Computed values

CdTe, nearest-neighbor V$_{\mathrm{Cd}}$–Na$_{\mathrm{Cd}}$ pair, in its lowest form at each charge / DFT-HSE06 (remark: the pair may not be bound; not checked against measurements) / defect level E(-1/-3) − E$_v$, hydrostatic strain with ΔV/V₀ = -1.5% 1.114 eV / defect level E(-1/-3) − E$_v$, hydrostatic strain with ΔV/V₀ = +1.5% 1.126 eV / ε(-1/-3) − E$_{VBM}$ at -2% (001) biaxial strain, lowest-energy orientation 1.124 eV / ε(-1/-3) − E$_{VBM}$ at +2% (001) biaxial strain, lowest-energy orientation 1.060 eV / (-1/-3) charge transition level above the VBM at -1% strain under uniaxial stress along [110], most favorable defect orientation 1.110 eV / (-1/-3) charge transition level above the VBM at +1% strain under uniaxial stress along [110], most favorable defect orientation 1.105 eV
MgO (Fm-3m), F on O's site next to Sc on Mg's site, in its lowest form at each charge / DFT-HSE06 (remark: the spin is unsure; the supercell may bias an open shell's anisotropy; not checked against measurements) / defect level E(+1/0) − E$_v$, hydrostatic strain with ΔV/V₀ = -1.5% 6.469 eV / defect level E(+1/0) − E$_v$, hydrostatic strain with ΔV/V₀ = +1.5% 6.309 eV / ε(+1/0) − E$_{VBM}$ at -2% (001) biaxial strain, lowest-energy orientation 6.474 eV / ε(+1/0) − E$_{VBM}$ at +2% (001) biaxial strain, lowest-energy orientation 6.149 eV / (+1/0) charge transition level above the VBM at -1% strain under uniaxial stress along [110], most favorable defect orientation 6.364 eV / (+1/0) charge transition level above the VBM at +1% strain under uniaxial stress along [110], most favorable defect orientation 6.273 eV
diamond-cubic Ge (Fd-3m), N on Ge's site next to Si on Ge's site, in its lowest form at each charge / DFT-HSE06 / defect level E(0/-1) − E$_v$, hydrostatic strain with ΔV/V₀ = -1.5% 0.277 eV / defect level E(0/-1) − E$_v$, hydrostatic strain with ΔV/V₀ = +1.5% 0.302 eV / ε(0/-1) − E$_{VBM}$ at -2% (001) biaxial strain, lowest-energy orientation 0.142 eV / ε(0/-1) − E$_{VBM}$ at +2% (001) biaxial strain, lowest-energy orientation 0.116 eV / (0/-1) charge transition level above the VBM at -1% strain under uniaxial stress along [110], most favorable defect orientation 0.201 eV / (0/-1) charge transition level above the VBM at +1% strain under uniaxial stress along [110], most favorable defect orientation 0.231 eV
Si, nearest-neighbor Zn$_{\mathrm{Si}}$–Sn$_{\mathrm{Si}}$ pair, in its lowest form at each charge / DFT-HSE06 / defect level E(-1/-2) − E$_v$, hydrostatic strain with ΔV/V₀ = -1.5% 0.944 eV / defect level E(-1/-2) − E$_v$, hydrostatic strain with ΔV/V₀ = +1.5% 0.943 eV / (-1/-2) charge transition level above the VBM at -1% strain under uniaxial stress along [110], most favorable defect orientation 0.908 eV / (-1/-2) charge transition level above the VBM at +1% strain under uniaxial stress along [110], most favorable defect orientation 0.930 eV